Computed values

At the HSE06 hybrid DFT level, a substitutional Be impurity (Ge or Si site) at the Ge-on-Si(001) interface (1.69×10¹⁴ per cm²) shows an interfacial segregation energy (Si bulk reference) of -1.13 eV, an interfacial segregation energy (Ge bulk reference) of 0.25 eV and an impurity energy in bulk germanium relative to bulk silicon of -1.38 eV.
According to HSE06 hybrid DFT, interstitial F at the C49-TiSi2(010)/Si(001) interface (1.69×10¹⁴ per cm²) (remark: another sort of site lies lower; the contact is strongly strained; this method puts another site lower; a lone dopant may differ; an idealized interface; the same calculation in r2SCAN failed its lab check) has an interfacial segregation energy (Si bulk reference) of -1.72 eV, a segregation energy from bulk C49-TiSi2 of -3.82 eV and an impurity energy difference between bulk C49-TiSi2 and bulk Si, E(C49-TiSi2) − E(Si) of 2.10 eV.
According to r2SCAN meta-GGA, F interstitial at the TiSi(010)/Si(110) interface (1.59×10¹⁴ per cm²) (remark: another sort of site lies lower; the contact is strongly strained; an idealized interface; this method failed its lab check) has an interfacial segregation energy (Si bulk reference) of -1.76 eV, a ΔE_seg (TiSi bulk → interface) of -2.92 eV and a partitioning energy (bulk TiSi minus bulk Si) of 1.16 eV.
At the HSE06 hybrid DFT level, Se in place of Si at the interface of Sc3Si5(11-20) on Si(001) (1.12×10¹⁴ per cm²) (remark: an idealized interface; the same calculation in r2SCAN failed its lab check) shows an interfacial segregation energy (Si bulk reference) of -3.00 eV, a ΔE_seg (Sc3Si5 bulk → interface) of -0.71 eV, a partitioning energy (bulk Sc3Si5 minus bulk Si) of -2.29 eV and an n-type SBH modulation by the interfacial dopant, relative to the undoped contact of 0.05 eV.
At the r2SCAN meta-GGA level, Si→In substitution at the Ti5Si3(10-11)/Si(001) junction interface (0.56×10¹⁴ per cm²) (remark: another sort of site lies lower; the contact is strongly strained; an idealized interface; this method failed its lab check) shows an interfacial segregation energy (Si bulk reference) of -1.37 eV and a ΔE_seg (Ti5Si3 bulk → interface) of -2.42 eV.
At the HSE06 hybrid DFT level, Si→Ga substitution at the PtSi(110)/Si(111) junction interface (1.3×10¹⁴ per cm²) (remark: an idealized interface; the same calculation in r2SCAN failed its lab check) shows an interfacial segregation energy (Si bulk reference) of -1.48 eV, a ΔE_seg (PtSi bulk → interface) of -0.12 eV, a partitioning energy (bulk PtSi minus bulk Si) of -1.36 eV and an n-type SBH modulation by the interfacial dopant, relative to the undoped contact of 0.09 eV.
At the r2SCAN meta-GGA level, the Se-on-As substitutional defect at the interface of Al0.25Ga0.75As on (001)-oriented GaAs (0.78×10¹⁴ per cm²) shows a ΔE_seg (GaAs bulk → interface) of -0.03 eV and a ΔE_seg (Al0.25Ga0.75As bulk → interface) of 0.00 eV.
At the HSE06 hybrid DFT level, La_Ti at the TiSi(111)/Si(001) interface (1.12×10¹⁴ per cm²) (remark: an idealized interface; the same calculation in r2SCAN failed its lab check) shows a ΔE_seg (TiSi bulk → interface) of -2.97 eV and an n-type SBH modulation by the interfacial dopant, relative to the undoped contact of 0.00 eV.
According to r2SCAN meta-GGA, Cl interstitial at the Er3Si5(0001)/Si(111) interface (0.65×10¹⁴ per cm²) (remark: another sort of site lies lower; an idealized interface; this method failed its lab check) has an interfacial segregation energy (Si bulk reference) of -3.22 eV, a ΔE_seg (Er3Si5 bulk → interface) of -0.08 eV and an n-type SBH modulation by the interfacial dopant, relative to the undoped contact of 0.01 eV.
According to HSE06 hybrid DFT, Be substituting for Ge at the interface between GaAs and the Ge(001) substrate (1.55×10¹⁴ per cm²) has an interfacial segregation energy (Ge bulk reference) of -0.60 eV.
At the r2SCAN meta-GGA level, nitrogen impurity on the C site at the 4H-SiC(0001)/Ti3SiC2(0001) interface (3.05×10¹⁴ per cm²) (remark: the reference site may not be converged; an idealized interface; this method failed its lab check on Si and Ge) shows an impurity segregation energy at the interface with respect to the 4H-SiC bulk of -2.07 eV, a ΔE_seg (Ti3SiC2 bulk → interface) of -0.06 eV and an impurity energy difference between bulk Ti3SiC2 and bulk 4H-SiC, E(Ti3SiC2) − E(4H-SiC) of -2.01 eV.
According to HSE06 hybrid DFT, P impurity at the As site of the TiN(001)/In0.5Ga0.5As(001) heterointerface (1.44×10¹⁴ per cm²) (remark: an idealized interface; the same calculation in r2SCAN failed its lab check on Si and Ge) has a ΔE_seg (In0.5Ga0.5As bulk → interface) of -0.10 eV.
At the HSE06 hybrid DFT level, Zn in place of Ga at the interface of Pt(001) on GaAs(001) (1.56×10¹⁴ per cm²) (remark: the reference site may not be converged; an idealized interface; the same calculation in r2SCAN failed its lab check on Si and Ge) shows a ΔE_seg (GaAs bulk → interface) of -0.62 eV.
According to r2SCAN meta-GGA, Si→B substitution at the CoSi2(110)/Si(110) junction interface (0.8×10¹⁴ per cm²) (remark: another sort of site lies lower; the contact is strongly strained; the reference site may not be converged; an idealized interface; this method failed its lab check) has an interfacial segregation energy (Si bulk reference) of -0.53 eV and a ΔE_seg (CoSi2 bulk → interface) of -1.38 eV.
At the HSE06 hybrid DFT level, Si→As substitution at the NiSi2(001)/Si(001) junction interface (1.69×10¹⁴ per cm²) (remark: an idealized interface; the same calculation in r2SCAN failed its lab check) shows an interfacial segregation energy (Si bulk reference) of -0.31 eV, a ΔE_seg (NiSi2 bulk → interface) of -0.66 eV and a partitioning energy (bulk NiSi2 minus bulk Si) of 0.36 eV.
According to r2SCAN meta-GGA, H interstitial at the Pt(001)/GaN(0001) interface (1.42×10¹⁴ per cm²) (remark: the reference site may not be converged; a lone dopant may differ; an idealized interface; this method failed its lab check on Si and Ge) has a ΔE_seg (GaN bulk → interface) of -2.45 eV, an interfacial segregation energy (Pt bulk reference) of -0.80 eV and an E(solute in Pt) − E(solute in GaN) of -1.65 eV.
According to r2SCAN meta-GGA, SiO2/Si(110):Sb_Si, interface site, graded model (1.59×10¹⁴ per cm²) (remark: another sort of site lies lower; a nearly equal site gives another shift; an idealized interface; this method failed its lab check) has an interfacial segregation energy (Si bulk reference) of -0.10 eV.
At the r2SCAN meta-GGA level, Se substituting for As at the Pd(001)/GaAs(001) interface (1.56×10¹⁴ per cm²) (remark: the reference site may not be converged; a lone dopant may differ; an idealized interface; this method failed its lab check on Si and Ge) shows a ΔE_seg (GaAs bulk → interface) of -1.08 eV.
At the HSE06 hybrid DFT level, Si→S substitution at the NiSi(212)/Si(001) junction interface (1.69×10¹⁴ per cm²) (remark: the contact is strongly strained; a lone dopant may differ; an idealized interface; the same calculation in r2SCAN failed its lab check) shows a ΔE_seg (NiSi bulk → interface) of -1.26 eV.
According to HSE06 hybrid DFT, In in place of Ge or Si at the interface of Ge on Si(001) (1.69×10¹⁴ per cm²) has an interfacial segregation energy (Si bulk reference) of -0.58 eV, an interfacial segregation energy (Ge bulk reference) of 0.07 eV and an impurity energy in bulk germanium relative to bulk silicon of -0.65 eV.
At the r2SCAN meta-GGA level, Sn in place of Al or Ga at the interface of AlAs on GaAs(001) (0.78×10¹⁴ per cm²) shows a ΔE_seg (GaAs bulk → interface) of 0.07 eV and a ΔE_seg (AlAs bulk → interface) of -0.01 eV.
At the HSE06 hybrid DFT level, Ge on (001)-oriented Si0.25Ge0.75 with P occupying Ge or Si lattice sites at the interface (1.59×10¹⁴ per cm²) (remark: the alloy is an ordered stand-in) shows a ΔE_seg (Si0.25Ge0.75 bulk → interface) of -0.01 eV, an interfacial segregation energy (Ge bulk reference) of -0.08 eV and an E(solute in Ge) − E(solute in Si0.25Ge0.75) of 0.07 eV.
At the r2SCAN meta-GGA level, Ge incorporated on Al or Ga sites at the Al0.25Ga0.75N/GaN(0001) heterojunction interface (0.95×10¹⁴ per cm²) shows a ΔE_seg (GaN bulk → interface) of 0.05 eV and a ΔE_seg (Al0.25Ga0.75N bulk → interface) of -0.07 eV.
At the HSE06 hybrid DFT level, H interstitial at the TiSi(101)/Si(001) interface (1.69×10¹⁴ per cm²) (remark: an idealized interface; the same calculation in r2SCAN failed its lab check) shows an interfacial segregation energy (Si bulk reference) of -1.56 eV, a ΔE_seg (TiSi bulk → interface) of 0.00 eV, a partitioning energy (bulk TiSi minus bulk Si) of -1.57 eV and an n-type SBH modulation by the interfacial dopant, relative to the undoped contact of -0.05 eV.
At the r2SCAN meta-GGA level, Si→Se substitution at the NiSi2(001)/Si(001) junction interface (0.84×10¹⁴ per cm²) (remark: an idealized interface; this method failed its lab check) shows an interfacial segregation energy (Si bulk reference) of -0.61 eV, a ΔE_seg (NiSi2 bulk → interface) of -0.73 eV and an n-type SBH modulation by the interfacial dopant, relative to the undoped contact of -0.01 eV.
According to r2SCAN meta-GGA, the GaAs/Ge(110) heterojunction with Br incorporated interstitially at the interface (1.46×10¹⁴ per cm²) (remark: another sort of site lies lower) has an interfacial segregation energy (Ge bulk reference) of -0.33 eV.
At the r2SCAN meta-GGA level, substitutional B on the Al, Ga or In site at the In0.5Al0.5P/In0.5Ga0.5P(001) heterointerface (0.78×10¹⁴ per cm²) shows a ΔE_seg (In0.5Ga0.5P bulk → interface) of -0.01 eV, a ΔE_seg (In0.5Al0.5P bulk → interface) of -0.09 eV and a band offset shift (In0.5Al0.5P − In0.5Ga0.5P) of 0.00 eV.
According to HSE06 hybrid DFT, Si→C substitution at the TiSi(010)/Si(110) junction interface (1.59×10¹⁴ per cm²) (remark: another sort of site lies lower; the contact is strongly strained; an idealized interface; the same calculation in r2SCAN failed its lab check) has an interfacial segregation energy (Si bulk reference) of -0.83 eV, a ΔE_seg (TiSi bulk → interface) of -1.24 eV and a partitioning energy (bulk TiSi minus bulk Si) of 0.41 eV.
At the HSE06 hybrid DFT level, the GaAs/Ge(001) heterojunction with Li incorporated interstitially at the interface (1.55×10¹⁴ per cm²) shows an interfacial segregation energy (Ge bulk reference) of -0.11 eV, a ΔE_seg (GaAs bulk → interface) of -0.27 eV and a partitioning energy (bulk GaAs minus bulk Ge) of 0.16 eV.
At the HSE06 hybrid DFT level, the C-on-As substitutional defect at the interface of Al0.25Ga0.75As on (001)-oriented GaAs (1.56×10¹⁴ per cm²) shows a ΔE_seg (GaAs bulk → interface) of -0.11 eV, a ΔE_seg (Al0.25Ga0.75As bulk → interface) of -0.04 eV and a partitioning energy (bulk Al0.25Ga0.75As minus bulk GaAs) of -0.07 eV.
At the r2SCAN meta-GGA level, B in place of Si at the interface of C49-TiSi2(010) on Si(001) (0.84×10¹⁴ per cm²) (remark: another sort of site lies lower; the contact is strongly strained; the reference site may not be converged; an idealized interface; this method failed its lab check) shows an interfacial segregation energy (Si bulk reference) of -0.47 eV and a segregation energy from bulk C49-TiSi2 of 0.44 eV.
At the HSE06 hybrid DFT level, S in place of Si at the interface of PtSi(001) on Si(001) (0.84×10¹⁴ per cm²) (remark: another sort of site lies lower; the reference site may not be converged; an idealized interface; the same calculation in r2SCAN failed its lab check) shows an interfacial segregation energy (Si bulk reference) of -2.20 eV, a ΔE_seg (PtSi bulk → interface) of -2.93 eV and a partitioning energy (bulk PtSi minus bulk Si) of 0.73 eV.